First-principles data

According to PET-OMat-S (machine-learned potential), hexagonal C1 Sc2 Zn1 (P63/mmc) has an enthalpy of formation of -0.41 eV atom⁻¹.
At the RPA@r2SCAN level, LiYPdSi (F-43m) shows an enthalpy of formation of -0.71 eV atom⁻¹.
According to HSE06, cubic Ag7 Pt1 (Fm-3m) (remark: doubtful: it includes the strain energy of another functional's geometry) has an enthalpy of formation of -0.02 eV atom⁻¹.
At the r2SCAN level, Na2GeBr4 (Cmmm) shows an enthalpy of formation of -1.38 eV atom⁻¹.
At the PBEsol level, rhombohedral Ba2 La1 O6 Ru1 (R-3) (remark: not the ground state) shows an enthalpy of formation of -2.46 eV atom⁻¹.
At the HSE06 level, Sn2CGe (Fmm2) shows a calculated bandgap of 0.00 eV.
According to HSE06, tetragonal Co1 N1 Ni2 Ti1 (P4/mmm) (on the lattice of CoPtNi2N) (remark: doubtful) has a calculated bandgap of 0.00 eV.
At the r2SCAN level, tetragonal Ga2 Sb1 Se1 (P4/mmm) shows a mass density of 6.378 g/cc, an average nearest-neighbor distance ⟨d_NN⟩ of 2.780 Å, a unit-cell edge length a of 3.991 Å, a c of 5.560 Å and an average of the 6 shortest interatomic distances from the Ga site of 2.808 Å.
At the r2SCAN+D3(BJ) level, rhombohedral Nb1 Rb3 Se3 Te1 (R3m) shows a volume of 36.5 Å^3/atom.
According to HSE06, rhombohedral B2 Ca1 Hf1 O6 (R-3c) (-2.4% biaxial strain in the (0001) plane) has a calculated bandgap of 6.94 eV.
According to r2SCAN, γ-trisilicon tetranitride has a unit-cell edge length a of 7.730 Å, a mass density of 4.034 g/cc, an average nearest-neighbor distance ⟨d_NN⟩ of 1.803 Å, a shortest center-to-vertex distance in the N coordination polyhedron of 1.773 Å and a distance from nitrogen to the furthest atom in its first coordination sphere of 1.877 Å. In the lab, it shows a = 7.734 Å (γ (cubic spinel), synchrotron radiation) and a density of 4.03 g/cm³ (γ, spinel).
At the r2SCAN+D3(BJ) level, AlGa3TiO8 (Cm) (at 15 GPa) shows a calculated smallest direct gap of 3.288 eV.